Relaxed structures from a DFT study of a Si vacancy near the interface of SiO2 on Si0.75Ge0.25(110) strained to Si

They can include metastable forms and reference structures, such as a clean host or a free molecule. Learned potentials proposed many of the starting structures, and made any amorphous part.

A periodic cell (Ge24H6O73Si127, charge -1, net moment 1 μB), relaxed in r2SCAN:
230
Lattice="10.8886 0 0 0 11.5491 0 -0.1192 0.8476 31.2664" pbc="T T T"
Si 1.515 0.35 0.631
Si 7.96 2.191 0.648
Si 1.524 4.119 0.556
Si 7.993 6.11 0.639
Si 2.882 6.061 0.696
Si 1.486 7.926 0.669
Si 2.751 9.91 0.722
Si 2.922 2.232 0.786
Si 6.711 4.166 0.85
Si 8.095 9.965 0.811
Si 6.656 0.248 0.868
Si 6.733 8.065 0.852
Si 0.029 0.339 2.517
Si 9.52 2.239 2.473
Si 0.042 4.158 2.473
Si 9.515 6.06 2.478
Ge 0.04 7.984 2.587
Si 9.564 9.96 2.619
Si 4.051 6.078 2.733
Si 4.017 9.939 2.711
Si 5.377 0.285 2.798
Si 4.072 2.218 2.799
Ge 5.434 4.156 2.826
Ge 5.42 8.025 2.807
Si 8.199 2.236 4.495
Si 1.309 4.202 4.511
Si 8.226 6.082 4.516
Si 1.27 0.313 4.552
Si 6.812 0.333 4.637
Si 2.696 6.085 4.632
Si 1.325 7.979 4.628
Ge 8.211 9.942 4.599
Ge 2.64 2.243 4.657
Si 6.88 4.166 4.684
Si 6.849 7.984 4.69
Ge 2.67 9.938 4.653
Si 0.005 0.286 6.523
Ge 9.514 2.222 6.516
Ge 0.028 4.218 6.534
Si 4.105 6.089 6.544
Si 9.516 6.132 6.493
Si 5.469 0.303 6.574
Ge 4.082 2.256 6.616
Si 5.489 4.185 6.582
Si 0.009 8.014 6.572
Si 5.458 8.013 6.595
Si 4.101 9.935 6.585
Si 9.555 9.936 6.561
Ge 1.371 0.287 8.502
Si 6.804 0.31 8.497
Si 8.139 2.234 8.483
Si 2.682 2.275 8.548
Si 1.368 4.205 8.546
Si 6.789 4.151 8.521
Ge 8.15 6.108 8.459
Si 1.356 8.028 8.521
Si 6.79 8.066 8.543
Si 2.783 9.889 8.544
Si 8.179 9.948 8.45
Ge 2.823 6.141 8.575
Ge 5.377 0.354 10.433
Si 9.503 2.212 10.407
Si 10.845 4.147 10.446
Si -0.019 8.027 10.447
Si 9.467 9.908 10.403
Si 10.836 11.817 10.444
Si 3.991 2.281 10.467
Ge 5.432 4.179 10.497
Ge 9.443 6.105 10.523
Si 4.122 9.88 10.507
Si 4.275 6.262 10.55
Si 5.772 8.19 10.672
Ge 7.793 9.675 12.146
Si 8.127 2.171 12.322
Si 2.649 2.182 12.393
Si 1.329 4.128 12.351
Si 6.805 4.095 12.441
Ge 2.717 6.089 12.362
Si 1.301 8.017 12.402
Si 2.73 9.882 12.419
Si 1.335 11.779 12.352
Si 6.752 11.823 12.371
Ge 7.834 6.257 12.452
Ge 9.518 2.176 14.238
Si 9.435 6.028 14.241
Si 9.278 9.723 14.202
Si 4.027 2.13 14.298
Si 5.396 4.024 14.323
Si -0.029 4.143 14.271
Si 5.558 7.943 14.333
Si 10.786 7.933 14.307
Ge 10.785 11.66 14.27
Si 5.397 11.787 14.299
Ge 4.123 6.057 14.35
Si 4.097 9.822 14.361
Si 1.417 4.068 16.131
Si 2.699 2.104 16.22
Ge 8.065 6.015 16.194
Si 8.039 9.845 16.207
Si 6.738 11.783 16.233
Ge 8.184 2.154 16.254
Si 6.721 4.051 16.254
Si 2.698 6 16.252
Ge 1.263 7.941 16.317
Si 2.71 9.863 16.329
Si 1.288 11.756 16.265
Si 6.657 7.964 16.403
Si 9.495 5.896 18.049
Si 0.17 4.157 18.063
Si 9.379 9.934 18.119
Si 4.058 2.125 18.169
Si 9.649 2.285 18.162
Si 5.407 4.053 18.208
Si 4.004 5.948 18.194
Si 10.638 7.941 18.225
Si -0.057 11.763 18.224
Si 5.418 11.754 18.182
Si 5.269 7.895 18.365
Si 3.975 9.923 18.355
H 3.154 2.111 19.361
O 8.62 2.707 19.391
O 8.569 5.462 19.356
O 1.028 4.296 19.489
O 8.468 10.086 19.5
O 6.373 11.713 19.535
O 6.353 4.038 19.576
O 3.094 5.943 19.572
O 0.833 11.545 19.601
O 3.109 10.235 19.745
O 6.058 7.622 19.817
Si 7.932 4.08 19.918
Si 1.886 5.309 20.423
Si 7.39 10.839 20.43
Si 0.256 7.903 20.502
Si 1.754 10.619 20.559
O 0.983 6.524 20.993
O 1.055 9.229 21.001
H 9.822 7.94 21.159
Si 6.085 8.17 21.325
O 6.641 9.689 21.296
O 8.223 4.099 21.489
O 8.066 11.868 21.485
O 2.469 4.497 21.687
O 1.951 11.447 21.932
O 4.608 8.222 22.009
O 6.952 7.198 22.316
O 3.096 2.088 22.591
O 4.942 3.978 22.573
Si 3.346 3.679 22.736
Si 8.711 4.586 22.926
Si 7.693 0.823 22.974
O 6.601 2.006 22.985
O 9.17 6.148 22.997
Si 2.077 0.961 23.14
O 9.962 3.711 23.431
Si 8.091 7.263 23.48
O 0.703 1.676 23.623
Si 6.081 3.406 23.588
Si 4.439 8.334 23.613
O 8.409 8.858 23.647
O 9.027 1.267 23.748
O 7.367 4.364 23.83
O 7.012 11.161 23.769
O 3.188 9.261 23.995
Si 10.204 2.283 24.158
O 4.128 6.858 24.227
O 2.934 4.047 24.273
O 5.809 8.93 24.259
Si 7.225 9.711 24.399
O 2.672 11.764 24.457
H 0.366 9.193 24.838
O 0.778 10.059 24.869
O 5.344 3.258 25.035
O 7.837 6.847 25.05
Si 2.379 10.258 24.982
Si 3.903 3.793 25.555
O 10.117 2.534 25.768
Si 3.62 6.693 25.759
O 2.017 6.955 25.863
O 7.606 9.929 25.957
O 10.305 7.177 26.121
O 9.101 4.896 26.339
O 4.014 5.225 26.315
Si 8.827 6.489 26.284
O 3.276 2.68 26.525
O 2.88 10.028 26.513
H 6.678 12.261 26.472
O 4.378 7.839 26.598
Si 9.481 3.444 26.948
Si 0.815 7.049 26.938
Si 6.785 10.896 26.984
O 5.328 10.269 27.191
Si 4.084 9.275 27.29
O 8.144 2.817 27.628
O 8.157 7.059 27.636
O 1.397 1.322 27.802
O 0.87 5.777 27.905
O 1.028 8.321 27.898
Si 2.671 2.296 27.958
O 10.504 3.582 28.202
O 7.504 10.898 28.432
O 9.889 12.05 28.552
O 2.196 3.652 28.714
O 9.705 9.448 28.719
Si 0.805 4.471 28.832
O 3.763 1.509 28.861
O 7.408 4.978 28.926
O 3.868 8.899 28.854
Si 7.476 3.378 28.997
Si 7.449 6.577 29
Si 0.56 12.144 28.974
O 5.95 2.87 29.08
O 5.941 7.172 29.088
Si 0.379 9.202 29.072
O 1.134 10.635 29.137
Si 8.953 10.835 29.093
Si 4.824 2.096 29.931
Si 4.787 8.013 29.862
O 8.331 2.938 30.314
O 8.342 7.012 30.294
O 0.684 1.356 30.4
O 0.564 4.87 30.381
O 0.503 8.536 30.536
O 3.809 7.004 30.671
O 8.872 10.935 30.697
O 5.545 0.94 30.798
H 3.573 10.776 30.845
O 4.018 3.088 30.921
O 5.538 9.032 30.864
H 5.618 5.058 30.997

A periodic cell (Ge24H6O73Si127, charge -1, net moment 1 μB), relaxed in r2SCAN:
230
Lattice="10.8886 0 0 0 11.5491 0 -0.1192 0.8476 31.2664" pbc="T T T"
Si 1.479 0.363 0.635
Si 7.925 2.204 0.648
Si 1.5 4.135 0.553
Si 7.961 6.121 0.642
Si 2.853 6.079 0.698
Si 1.451 7.94 0.678
Si 2.715 9.922 0.727
Si 2.892 2.242 0.782
Si 6.674 4.179 0.85
Si 8.067 9.977 0.82
Si 6.625 0.256 0.861
Si 6.704 8.078 0.854
Si 10.878 0.354 2.52
Si 9.48 2.258 2.473
Si 0.009 4.174 2.465
Si 9.481 6.075 2.483
Ge 0.003 8 2.6
Si 9.527 9.974 2.64
Si 4.016 6.099 2.735
Si 3.981 9.95 2.713
Si 5.336 0.297 2.783
Si 4.035 2.232 2.798
Ge 5.393 4.175 2.825
Ge 5.392 8.041 2.81
Si 8.145 2.256 4.488
Si 1.272 4.221 4.503
Si 8.194 6.096 4.523
Si 1.229 0.325 4.554
Si 6.771 0.344 4.616
Si 2.656 6.107 4.632
Si 1.282 7.999 4.647
Ge 8.174 9.96 4.63
Ge 2.596 2.26 4.652
Si 6.831 4.193 4.688
Si 6.814 8 4.698
Ge 2.633 9.952 4.654
Si 5.422 0.322 6.539
Si 10.848 0.301 6.524
Ge 9.468 2.233 6.494
Ge -0.008 4.211 6.524
Si 9.492 6.143 6.5
Ge 4.053 2.273 6.597
Si 5.435 4.221 6.589
Si 4.039 6.133 6.558
Si 5.428 8.034 6.605
Si 10.847 8.043 6.596
Si 4.058 9.95 6.587
Si 9.501 9.953 6.615
Si 6.764 0.331 8.44
Ge 1.332 0.316 8.493
Si 8.12 2.248 8.473
Si 1.37 4.179 8.511
Si 6.771 4.164 8.505
Ge 8.119 6.129 8.458
Si 2.721 9.921 8.54
Si 8.129 9.987 8.534
Si 2.715 2.257 8.562
Ge 2.684 6.17 8.559
Si 1.222 8.116 8.596
Si 6.747 8.08 8.564
Si 10.812 0.327 10.444
Si 9.524 2.29 10.379
Si 0.012 4.18 10.416
Ge 9.535 6.148 10.445
Si 4.058 2.202 10.481
Ge 5.414 4.158 10.472
Si 4.128 6.17 10.475
Si 4.068 9.88 10.481
Ge 5.484 11.807 10.451
Si 5.531 8.058 10.582
Si 10.697 8.231 10.571
Si 9.178 10.193 10.647
Si 7.177 11.518 12.157
Si 8.162 2.126 12.28
Si 1.36 4.11 12.348
Si 2.701 2.162 12.386
Si 6.805 4.057 12.402
Ge 2.674 6.101 12.354
Ge 8.127 6.053 12.419
Si 1.272 8.06 12.422
Si 2.72 9.909 12.418
Si 1.328 11.801 12.353
Ge 7.034 8.28 12.572
Si 5.638 11.664 14.138
Si 4.189 2.04 14.208
Ge 9.551 2.164 14.218
Si 9.287 9.75 14.217
Si 5.439 4.017 14.3
Si 0.046 4.097 14.292
Ge 4.125 6.035 14.318
Si 9.568 6.009 14.305
Ge 10.821 11.648 14.299
Si 5.471 7.983 14.397
Si 10.82 7.98 14.355
Si 4.092 9.878 14.365
Si 1.531 4.011 16.113
Si 2.854 2.05 16.166
Ge 8.221 2.141 16.236
Si 6.763 4.044 16.234
Si 2.747 5.983 16.244
Ge 8.096 6.012 16.187
Si 8.112 9.839 16.249
Si 6.793 11.756 16.19
Ge 1.325 7.937 16.329
Si 2.74 9.888 16.345
Si 1.345 11.781 16.271
Si 6.699 7.975 16.409
Si 0.235 4.124 18.024
Si 9.563 5.883 18.019
Si 9.69 2.272 18.147
Si 4.144 2.115 18.154
Si 5.466 4.057 18.197
Si 4.049 5.937 18.187
Si 10.698 7.928 18.226
Si 9.44 9.92 18.156
Si 5.487 11.741 18.15
Si -0.005 11.763 18.223
Si 5.297 7.895 18.362
Si 4.019 9.935 18.36
H 3.196 2.098 19.311
O 8.672 5.444 19.349
O 8.681 2.7 19.389
O 1.055 4.29 19.47
O 6.489 11.685 19.467
O 6.427 4.058 19.553
O 3.129 5.923 19.558
O 8.59 10.071 19.579
O 0.879 11.554 19.606
O 6.092 7.628 19.811
O 3.162 10.261 19.754
Si 8.003 4.079 19.91
Si 1.917 5.295 20.407
Si 7.457 10.833 20.433
Si 0.303 7.894 20.503
Si 1.796 10.623 20.562
O 1.028 6.513 20.991
O 1.112 9.221 20.985
H 9.877 7.936 21.175
Si 6.109 8.18 21.319
O 6.663 9.7 21.284
O 8.264 4.1 21.486
O 8.079 11.883 21.499
O 2.489 4.475 21.668
O 1.967 11.442 21.945
O 4.631 8.227 22.003
O 6.974 7.207 22.31
O 3.11 2.081 22.603
O 4.952 3.975 22.572
Si 3.357 3.673 22.734
Si 8.727 4.59 22.931
Si 7.7 0.826 22.989
O 6.604 2.006 23.005
O 9.183 6.152 23.009
Si 2.083 0.959 23.15
O 9.974 3.716 23.448
Si 8.101 7.267 23.486
O 0.708 1.677 23.631
Si 6.087 3.412 23.596
Si 4.45 8.338 23.606
O 8.421 8.861 23.661
O 9.03 1.272 23.767
O 7.375 4.369 23.822
O 7.02 11.158 23.776
O 3.203 9.272 23.985
Si 10.211 2.285 24.172
O 4.123 6.865 24.222
O 2.936 4.055 24.264
O 5.821 8.925 24.259
Si 7.233 9.71 24.409
O 2.67 11.765 24.471
H 0.374 9.177 24.795
O 0.779 10.045 24.843
O 5.344 3.277 25.043
Si 2.378 10.252 24.975
O 7.829 6.848 25.051
Si 3.895 3.804 25.554
O 10.117 2.538 25.782
Si 3.612 6.706 25.755
O 2.01 6.985 25.861
O 7.6 9.931 25.97
O 10.293 7.181 26.122
O 9.088 4.899 26.344
O 3.994 5.237 26.314
Si 8.816 6.493 26.288
H 6.675 0.719 26.471
O 3.26 2.69 26.519
O 2.862 10.017 26.509
O 4.379 7.845 26.595
Si 0.805 7.058 26.936
Si 9.468 3.449 26.955
Si 6.773 10.903 26.988
O 5.311 10.283 27.182
Si 4.075 9.279 27.286
O 8.127 2.824 27.631
O 8.143 7.065 27.639
O 1.375 1.327 27.799
O 0.872 5.771 27.883
O 1.002 8.319 27.913
Si 2.652 2.299 27.951
O 10.485 3.591 28.212
O 7.478 10.908 28.443
O 9.864 12.059 28.557
O 2.18 3.652 28.715
O 9.678 9.458 28.725
O 3.745 1.51 28.85
Si 0.794 4.479 28.827
O 3.852 8.907 28.849
O 7.383 4.987 28.924
Si 7.451 3.388 28.996
Si 7.429 6.586 29.003
Si 0.538 12.151 28.972
O 5.924 2.882 29.076
O 5.922 7.183 29.093
Si 0.351 9.209 29.078
O 1.109 10.641 29.136
Si 8.928 10.846 29.104
Si 4.801 2.1 29.923
Si 4.766 8.025 29.864
O 8.302 2.95 30.317
O 8.319 7.018 30.3
O 0.661 1.365 30.397
O 0.551 4.894 30.371
O 0.467 8.551 30.547
O 3.782 7.022 30.674
O 8.851 10.946 30.708
O 5.527 0.943 30.783
H 3.536 10.79 30.849
O 3.99 3.083 30.919
O 5.512 9.048 30.866
H 5.583 5.069 30.996

A periodic cell (Ge24H6O73Si127), relaxed in r2SCAN:
230
Lattice="10.8886 0 0 0 11.5491 0 -0.1192 0.8476 31.2664" pbc="T T T"
Si 1.496 0.293 0.638
Si 7.934 2.124 0.637
Si 1.509 4.063 0.556
Si 7.961 6.044 0.636
Si 2.861 6.005 0.683
Si 1.461 7.868 0.655
Si 2.726 9.848 0.72
Si 2.903 2.171 0.79
Si 6.682 4.097 0.843
Si 6.708 8.004 0.835
Si 8.074 9.903 0.809
Si 6.628 0.18 0.853
Si 0 0.256 2.525
Si 9.487 2.152 2.47
Si 0.015 4.067 2.464
Si 9.49 5.971 2.472
Ge 0.007 7.903 2.572
Si 9.533 9.878 2.633
Si 4.03 5.999 2.714
Si 3.992 9.863 2.707
Si 5.358 0.201 2.8
Si 4.051 2.132 2.806
Ge 5.406 4.075 2.821
Ge 5.396 7.948 2.785
Si 8.16 2.137 4.49
Si 1.282 4.093 4.498
Si 8.205 5.974 4.511
Si 1.232 0.214 4.566
Si 6.786 0.23 4.649
Si 2.659 5.983 4.599
Si 1.3 7.887 4.606
Ge 2.641 9.849 4.646
Ge 8.183 9.844 4.621
Ge 2.615 2.136 4.666
Si 6.843 4.065 4.683
Si 6.825 7.883 4.659
Si 10.846 0.178 6.544
Ge 9.465 2.106 6.507
Ge 0.01 4.066 6.525
Si 4.059 5.969 6.504
Si 9.518 6.011 6.479
Si 5.407 7.895 6.529
Si 5.462 0.184 6.603
Ge 4.051 2.108 6.634
Si 5.443 4.062 6.581
Si -0.015 7.914 6.552
Si 4.07 9.838 6.577
Si 9.521 9.817 6.599
Ge 8.126 5.991 8.42
Si 8.126 2.12 8.499
Si 1.389 4.001 8.513
Si 6.772 4.035 8.503
Ge 2.713 5.987 8.488
Si 1.334 7.946 8.488
Si 6.725 7.928 8.453
Si 2.745 9.823 8.535
Si 8.127 9.801 8.503
Si 6.804 11.736 8.544
Si 2.725 2.067 8.625
Ge 1.262 11.697 8.565
Si 9.482 2.099 10.434
Si 0.026 3.972 10.413
Ge 9.59 5.94 10.37
Si 4.092 6.057 10.433
Si -0.02 7.949 10.427
Si 5.453 7.955 10.413
Si 4.111 2.083 10.547
Ge 5.414 4.072 10.47
Si 4.078 9.839 10.492
Si 9.238 9.633 10.572
Si 10.681 11.623 10.559
Ge 5.611 11.681 10.636
Ge 7.095 8.225 12.162
Ge 8.182 6.024 12.333
Ge 2.679 6.102 12.344
Si 2.686 2.16 12.403
Si 8.162 2.174 12.381
Si 1.358 4.111 12.351
Si 6.783 4.084 12.412
Si 1.275 8.056 12.389
Si 2.716 9.911 12.418
Si 1.31 11.791 12.38
Si 7.112 11.634 12.681
Si 10.665 8.216 14.21
Si 9.174 10.186 14.166
Si 4.089 2.215 14.292
Ge 9.572 2.352 14.278
Si 5.428 4.14 14.316
Si 0.056 4.276 14.298
Ge 4.197 6.204 14.251
Si 9.536 6.172 14.27
Si 5.598 8.187 14.268
Si 4.077 9.978 14.368
Ge -0.012 11.862 14.369
Si 5.481 11.871 14.368
Si 1.531 4.224 16.122
Si 2.804 2.247 16.248
Si 6.751 4.178 16.243
Ge 8.09 6.143 16.17
Si 2.744 6.21 16.171
Ge 1.211 8.13 16.234
Si 8.079 10.026 16.243
Ge 8.207 2.278 16.271
Si 2.721 9.997 16.341
Si 1.365 11.929 16.335
Si 6.736 11.923 16.345
Si 6.717 8.121 16.355
Si 0.228 4.294 18.035
Si 9.539 6.03 18.023
Si 9.415 10.066 18.147
Si 4.101 2.288 18.228
Si 9.688 2.426 18.157
Si 5.441 4.214 18.196
Si 4.019 6.106 18.151
Si 10.672 8.07 18.207
Si 5.303 8.033 18.345
Si -0.021 11.901 18.265
Si 5.417 11.894 18.277
Si 3.987 10.042 18.371
O 8.644 5.601 19.348
H 3.152 2.324 19.382
O 8.661 2.861 19.376
O 6.403 4.232 19.547
O 1.051 4.413 19.477
O 3.099 6.069 19.517
O 8.483 10.198 19.508
O 0.852 11.675 19.645
O 6.368 11.808 19.621
O 3.089 10.295 19.744
O 6.105 7.737 19.781
Si 7.978 4.234 19.915
Si 1.926 5.415 20.409
Si 0.271 7.986 20.495
Si 7.413 10.919 20.473
Si 1.755 10.706 20.583
O 1.024 6.626 20.989
O 1.022 9.33 21.006
H 9.816 7.982 21.109
Si 6.122 8.231 21.318
O 6.674 9.752 21.316
O 8.243 4.22 21.483
O 8.111 11.928 21.524
O 2.536 4.592 21.65
O 4.641 8.259 21.992
O 1.99 11.501 21.958
O 6.999 7.25 22.289
O 3.101 2.159 22.564
O 4.971 4.026 22.569
Si 3.372 3.746 22.72
Si 8.729 4.644 22.943
Si 7.717 0.867 23.015
O 6.629 2.053 23
O 9.2 6.201 23.03
Si 2.108 1.027 23.155
O 9.968 3.742 23.425
Si 8.106 7.312 23.492
O 0.727 1.728 23.632
Si 6.096 3.45 23.599
Si 4.452 8.373 23.6
O 8.423 8.905 23.669
O 9.049 1.298 23.791
O 7.382 4.409 23.835
O 7.022 11.203 23.793
O 3.213 9.32 23.975
Si 10.227 2.324 24.171
O 4.118 6.896 24.2
O 5.825 8.956 24.248
O 2.942 4.097 24.254
Si 7.231 9.748 24.418
O 2.716 11.827 24.464
H 0.382 9.275 24.835
O 0.804 10.136 24.831
O 5.341 3.29 25.034
Si 2.405 10.314 24.97
O 7.824 6.883 25.052
Si 3.895 3.823 25.547
Si 3.611 6.718 25.734
O 10.15 2.574 25.777
O 2.004 6.963 25.838
O 7.592 9.953 25.981
O 10.29 7.169 26.129
O 9.064 4.898 26.333
O 4.013 5.256 26.302
Si 8.807 6.495 26.285
H 6.659 0.726 26.521
O 3.252 2.708 26.508
O 2.882 10.056 26.504
O 4.369 7.865 26.569
Si 0.812 7.046 26.925
Si 9.471 3.458 26.951
Si 6.77 10.906 27.02
O 5.317 10.274 27.231
Si 4.069 9.283 27.29
O 8.145 2.797 27.62
O 8.133 7.045 27.643
O 1.379 1.321 27.801
Si 2.656 2.295 27.941
O 0.887 5.781 27.904
O 1.028 8.327 27.872
O 10.483 3.605 28.209
O 7.493 10.89 28.467
O 9.878 12.035 28.569
O 2.186 3.643 28.716
O 9.7 9.432 28.712
O 3.752 1.494 28.83
Si 0.802 4.474 28.827
O 3.839 8.866 28.844
O 7.392 4.939 28.927
Si 7.47 3.34 28.993
Si 7.422 6.539 28.995
Si 0.554 12.13 28.973
O 5.948 2.822 29.09
O 5.909 7.12 29.077
Si 0.377 9.188 29.056
O 1.13 10.621 29.136
Si 8.95 10.814 29.108
Si 4.756 7.968 29.843
Si 4.807 2.05 29.921
O 8.323 2.892 30.312
O 8.311 6.966 30.297
O 0.677 1.328 30.408
O 0.555 4.853 30.381
O 0.499 8.498 30.512
O 3.776 6.959 30.653
O 8.882 10.886 30.718
O 5.51 0.88 30.79
H 3.555 10.712 30.849
O 3.998 3.027 30.926
O 5.515 8.978 30.851
H 5.583 4.993 30.997

A periodic cell (Ge24H6O73Si127, charge +1, net moment 1 μB), relaxed in r2SCAN:
230
Lattice="10.8886 0 0 0 11.5491 0 -0.1192 0.8476 31.2664" pbc="T T T"
Si 1.527 4.113 0.542
Si 1.516 0.344 0.614
Si 7.956 2.183 0.631
Si 7.991 6.102 0.629
Si 2.882 6.056 0.679
Si 1.488 7.921 0.65
Si 2.751 9.904 0.703
Si 2.922 2.225 0.771
Si 6.709 4.159 0.834
Si 6.734 8.057 0.844
Si 8.095 9.957 0.799
Si 6.656 0.239 0.851
Si 0.029 0.329 2.502
Si 9.52 2.231 2.455
Si 0.043 4.148 2.458
Si 9.521 6.052 2.464
Ge 0.041 7.978 2.57
Si 9.566 9.951 2.611
Si 4.053 6.073 2.716
Si 4.018 9.93 2.694
Si 5.376 0.275 2.784
Si 4.073 2.208 2.785
Ge 5.43 4.148 2.809
Ge 5.423 8.017 2.802
Si 1.267 0.301 4.534
Si 8.194 2.227 4.469
Si 1.312 4.193 4.49
Si 8.232 6.069 4.496
Si 6.817 0.32 4.615
Ge 2.637 2.231 4.638
Si 2.694 6.078 4.609
Si 1.324 7.974 4.609
Ge 2.67 9.929 4.635
Ge 8.213 9.931 4.593
Si 6.881 4.16 4.66
Si 6.855 7.974 4.681
Si -0.004 0.277 6.503
Si 5.477 0.29 6.549
Ge 9.508 2.212 6.485
Ge 0.034 4.19 6.513
Si 4.105 6.083 6.514
Si 9.528 6.117 6.473
Ge 4.099 2.242 6.58
Si 5.491 4.178 6.555
Si 0.003 8.008 6.554
Si 5.462 8.003 6.582
Si 4.105 9.929 6.564
Si 9.547 9.926 6.567
Ge 8.149 6.093 8.425
Ge 1.376 0.299 8.463
Si 6.812 0.305 8.471
Si 2.745 2.243 8.533
Si 8.15 2.225 8.461
Si 6.794 4.137 8.49
Si 1.399 4.162 8.512
Ge 2.791 6.12 8.521
Si 1.35 8.037 8.493
Si 6.786 8.05 8.538
Si 2.767 9.898 8.508
Si 8.169 9.936 8.478
Si -0.025 0.289 10.421
Si 9.507 2.214 10.385
Si 0.016 4.106 10.413
Ge 9.564 6.087 10.4
Si 0.01 8.054 10.447
Si 9.515 9.949 10.383
Ge 5.437 11.822 10.434
Si 4.031 2.242 10.485
Ge 5.438 4.162 10.46
Si 4.189 6.196 10.494
Si 4.06 9.886 10.488
Si 5.6 8.124 10.572
Si 8.148 2.183 12.312
Si 1.346 4.116 12.349
Si 1.32 11.787 12.348
Si 2.673 2.165 12.394
Si 6.776 4.131 12.416
Ge 2.707 6.084 12.351
Ge 8.184 6.091 12.396
Si 1.306 8.026 12.408
Si 2.713 9.9 12.426
Si 6.753 11.848 12.4
Ge 7.07 8.34 12.65
Ge 9.51 2.178 14.248
Si 9.2 9.679 14.18
Ge 10.739 11.635 14.238
Si 4.055 2.17 14.283
Si 0.031 4.093 14.295
Si 5.421 4.07 14.332
Si 9.543 5.997 14.322
Ge 4.123 6.092 14.324
Si 10.806 7.948 14.313
Si 5.428 11.791 14.336
Si 4.007 9.916 14.415
Si 5.454 8.071 14.455
Si 2.724 2.096 16.217
Si 1.46 4.079 16.151
Si 2.709 6.033 16.242
Ge 8.06 6.029 16.194
Si 8.039 9.86 16.223
Ge 8.188 2.171 16.267
Si 6.722 4.067 16.272
Ge 1.248 7.973 16.347
Si 1.244 11.779 16.263
Si 6.744 11.803 16.274
Si 2.664 9.909 16.383
Si 6.663 7.988 16.459
Si 0.18 4.171 18.077
Si 9.494 5.91 18.052
Si 9.384 9.945 18.142
Si 4.052 2.134 18.186
Si 9.646 2.306 18.18
Si 5.394 4.073 18.225
Si 3.99 5.972 18.205
Si -0.068 11.787 18.244
Si 5.417 11.773 18.219
Si 10.632 7.949 18.25
Si 5.255 7.913 18.403
Si 3.967 9.948 18.39
O 8.554 5.478 19.337
H 3.122 2.126 19.355
O 8.604 2.734 19.383
O 1.011 4.313 19.507
O 8.454 10.101 19.495
O 6.344 4.061 19.579
O 3.049 5.974 19.55
O 0.85 11.558 19.589
O 6.378 11.734 19.553
O 6.057 7.637 19.828
O 3.111 10.253 19.773
Si 7.924 4.104 19.934
Si 1.876 5.324 20.445
Si 0.246 7.916 20.538
Si 7.392 10.854 20.455
Si 1.75 10.641 20.583
O 0.97 6.536 21.013
O 1.043 9.249 20.998
H 9.8 7.959 21.165
Si 6.083 8.18 21.349
O 6.635 9.7 21.295
O 8.239 4.129 21.49
O 8.083 11.879 21.492
O 2.493 4.513 21.681
O 1.94 11.471 21.941
O 4.602 8.229 22.012
O 6.96 7.206 22.317
O 3.104 2.1 22.579
O 4.955 3.987 22.57
Si 3.361 3.688 22.743
Si 8.719 4.605 22.941
Si 7.707 0.836 22.989
O 6.622 2.024 22.979
O 9.177 6.167 23
Si 2.087 0.983 23.155
O 9.967 3.723 23.431
Si 8.095 7.277 23.493
O 0.717 1.704 23.629
Si 6.09 3.416 23.595
Si 4.433 8.346 23.623
O 8.405 8.873 23.649
O 9.045 1.274 23.751
O 7.371 4.381 23.83
O 7.015 11.173 23.769
O 3.182 9.276 23.994
Si 10.215 2.297 24.166
O 4.128 6.867 24.227
O 2.943 4.055 24.273
O 5.809 8.943 24.251
Si 7.223 9.724 24.407
O 2.686 11.777 24.459
H 0.342 9.242 24.923
O 0.775 10.095 24.858
O 5.348 3.26 25.035
Si 2.377 10.273 24.987
O 7.838 6.858 25.055
Si 3.909 3.8 25.56
O 10.126 2.544 25.772
Si 3.625 6.699 25.763
O 2.021 6.956 25.864
O 7.598 9.941 25.965
O 10.309 7.183 26.122
O 9.102 4.902 26.337
O 4.025 5.232 26.317
Si 8.833 6.495 26.286
H 6.681 0.726 26.49
O 3.276 2.687 26.526
O 2.871 10.032 26.517
O 4.381 7.85 26.597
Si 9.481 3.452 26.948
Si 0.82 7.048 26.937
Si 6.777 10.906 26.995
O 5.318 10.285 27.195
Si 4.08 9.283 27.29
O 8.142 2.821 27.619
O 8.162 7.061 27.639
O 1.392 1.323 27.797
O 0.873 5.778 27.907
O 1.032 8.323 27.896
Si 2.666 2.296 27.954
O 10.496 3.586 28.208
O 7.494 10.893 28.446
O 9.882 12.049 28.55
O 2.192 3.647 28.722
O 9.702 9.444 28.715
Si 0.803 4.471 28.827
O 3.755 1.504 28.86
O 7.405 4.977 28.936
O 3.866 8.902 28.856
Si 7.475 3.377 28.987
Si 7.452 6.576 28.997
Si 0.554 12.143 28.965
O 5.951 2.863 29.078
O 5.947 7.175 29.092
Si 0.377 9.201 29.064
O 1.129 10.636 29.143
Si 8.95 10.831 29.089
Si 4.823 2.088 29.919
Si 4.785 8.012 29.854
O 8.331 2.931 30.306
O 8.346 7.009 30.295
O 0.676 1.355 30.396
O 0.56 4.87 30.381
O 0.498 8.531 30.531
O 3.81 6.995 30.662
O 8.882 10.927 30.699
O 5.54 0.93 30.792
H 3.584 10.771 30.837
O 4.027 3.08 30.923
O 5.524 9.025 30.877
H 5.607 5.054 30.992
